r2SCAN+rVV10 run on m-HfO2 (-111) slab in vacuum (P21/c, 3 cation layers), with 4 H2O taken up on each face per 44 Å² cell (remark: not checked against measurements; some molecules are loosely bound and turn easily; sensitive to the arrangement of H) finished: distance between cation planes 1 and 2, counting from the side with the higher vacuum potential = 3.130 Å, distance between cation planes 2 and 3, counting from the side with the higher vacuum potential = 3.132 Å
r2SCAN-D4//PBE0-D3(BJ) run on gas-phase reaction TiCl3(OSiH3) → TiCl2(OSiH3) + Cl finished: bond dissociation enthalpy at 298 K = 415.4 kJ/mol
harmonic transition-state theory on optB88-vdW//rev-vdW-DF2 run on elementary step Al(CH3)2Br* + * → Al(CH3)2* + Br* on Mo(110) (remark: the same calculation in rev-vdW-DF2 missed its lab check on barriers; an earlier saddle may be higher; a reactant or product has no intact minimum) finished: log10 of the reverse reaction rate per site in s⁻¹ at unit coverages and 300 °C = 10.3
r2SCAN+rVV10 run on one Sn atom on free-standing monolayer 1T-HfS2 with one S vacancy in the upper face, where it lands from above finished: Sn Bader charge = 0.39 e, closest Sn–S distance = 2.69 Å, closest Sn–Hf distance = 3.30 Å